First-principles data

crystal & symmetry & system & method & solution energy of Cu relative to its pure element [eV] & solution enthalpy ΔH_sol of Cu at the solid solubility limit [eV] & Cu impurity relaxation volume Ω_rel [Å³] & solution enthalpy difference (at saturation minus from the element) [eV] \\
\hline
Zr2NbC3 & P63/mmc & dilute Cu solute & r2SCAN & 2.14 & 2.14 & 10.2 & 0.00 \\
NbTaC & Pnma & isolated Cu solute atom & PBEsol & 2.75 & 2.75 & -3.9 & 0.00 \\
Os₃Ru & P6₃/mmc & isolated Cu solute atom & r2SCAN & 1.21 & 1.21 & -1.4 & 0.00 \\
Co₄LuB₄ & P4₂/nmc & isolated Cu solute atom & r2SCAN & 1.03 & 1.03 & 1.6 & 0.00 \\
W2Re3 & P42/mnm & dilute Cu solute & r2SCAN & 0.35 & 0.35 & -4.4 & 0.00 \\
linzhiite (FeSi₂) & - & isolated Cu solute atom & r2SCAN & 0.39 & 0.46 & 1.0 & 0.08 \\
Cr₅B₆ & Cmmm & isolated Cu solute atom & r2SCAN & 0.98 & 0.98 & 1.5 & 0.00 \\
Fe2Co & I4/mmm & dilute Cu solute & r2SCAN & 0.67 & 0.67 & 1.1 & 0.00 \\